Calculated properties

With PBE0-D3(BJ)//ωB97X-D3(BJ), we obtain for the gas-phase dissociative ionization e⁻ + AsH2(OSiMe3) → AsH(OSiMe3) + H⁺ + 2 e⁻ (remark: not checked against measurements) a thermochemical threshold energy at 0 K of 16.46 eV.